Simulation summary

- SrMgVF6 (P-31c): r2SCAN+U magnetisation 0.27 T
- AsC2GaZr4 (P-6m2, no. 187): r²SCAN energy of formation -1.0 eV per atom
- Bi2LaNbRh2 (Pmn21, no. 31): r²SCAN r2SCAN gap without the coupling 0.74 eV
- CeSb2Te6Tl3 (C2/m, no. 12): r2SCAN+rVV10 volume 35 Å³ per atom
- Mg4S6Si (Cc, no. 9): r²SCAN mean electron mass 0.41 electron masses
- As2CdCs2Rb2 (R-3m, no. 166): r2SCAN+rVV10 electrons per atom (filled shells, As 4s) 1.8, band centre from the valence band top (filled shells, As 4s) -9.20 eV, electrons per atom (filled shells, As 4p) 4.7, band centre from the valence band top (filled shells, As 4p) -0.81 eV
- CLi2O7PSb (P21/m, no. 11): r2SCAN shifted to the HSE06 gap refractive index at long wavelengths 1.69, electronic permittivity 2.87, refractive index at 589 nm 1.72, birefringence at long wavelengths 0.068, birefringence at 589 nm 0.076, Abbe number 37
- Au6Zn7 (R-3m, no. 166): r²SCAN mean interband ε2 from 800 to 2500 nm 50